DFT results

diamond cubic silicon, substitutional Pt atom complexed with Na at an interstitial site, charge 0, spin 1/2, about C1 symmetry, nucleus: Si with 1 Pt at 2.32 Å and 3 Si at 2.33 to 2.38 Å, 2.32 Å from the atom with the most spin
functional: HSE
remark: the ground state is unsure; the isotropic part lacks core polarization
principal ²⁹Si hyperfine value (smallest in size): -43.1 MHz
principal ²⁹Si hyperfine value (middle in size): -45.2 MHz
principal ²⁹Si hyperfine value (largest in size): -79.8 MHz

4H-silicon carbide (space group #186), As-for-Si substitution complexed with a F-for-C substitution, 4H polytype, charge +1, spin 1/2, on the hexagonal site of Si and the quasi-cubic site of C, about C1 symmetry, nucleus: Si with 3 C at 1.86 to 1.88 Å, with the most spin
functional: HSE
remark: the isotropic part lacks core polarization
principal ²⁹Si hyperfine value (smallest in size): -347 MHz
principal ²⁹Si hyperfine value (middle in size): -348 MHz
principal ²⁹Si hyperfine value (largest in size): -529 MHz

alpha-quartz SiO2 (space group P3221), Os on Si's site, charge +2, spin 1, about C2 symmetry, nucleus: Si with 4 O at 1.58 to 1.74 Å, 3.25 Å from the atom with the most spin, mean of 2 alike
functional: HSE
remark: the ground state is unsure; the isotropic part lacks core polarization
principal ²⁹Si hyperfine value (smallest in size): -4.38 MHz
principal ²⁹Si hyperfine value (middle in size): -4.43 MHz
principal ²⁹Si hyperfine value (largest in size): -7.56 MHz

β-silicon nitride, Hf-for-Si substitution complexed with antisite Si on the N sublattice, charge 0, spin 1/2, on the N site with 3 Si at a mean 1.74 Å, about C1 symmetry, nucleus: Si with 3 N at 1.71 to 1.88 Å and 1 Si at 2.34 Å, 2.34 Å from the atom with the most spin
functional: HSE
remark: the isotropic part lacks core polarization
principal ²⁹Si hyperfine value (smallest in size): 6.13 MHz
principal ²⁹Si hyperfine value (middle in size): 14.2 MHz
principal ²⁹Si hyperfine value (largest in size): -15.9 MHz

hafnium orthosilicate (space group #141), Ni-for-Hf substitution, charge 0, spin 1, about C1 symmetry, nucleus: Si with 4 O at 1.61 to 1.64 Å, 3.58 Å from the atom with the most spin
functional: HSE
remark: the isotropic part lacks core polarization
principal ²⁹Si hyperfine value (smallest in size): -4.57 MHz
principal ²⁹Si hyperfine value (middle in size): -4.63 MHz
principal ²⁹Si hyperfine value (largest in size): -6.86 MHz